First-principles data

DD-RSH-CAM run on ordered Hf0.5Zr0.5O2 (P21), Y atom occupying a Zr lattice site (Y_Zr), alloy with ordered site occupancies finished: displacement of the Y atom from the lattice site (charge +1) = 0.07 Å